DFT results

Formula  Symmetry  Theory  Remark  ħω_p,ab [eV]
Ca2CuAuN  P4/mmm  DFT-PBEsol  doubtful  3.502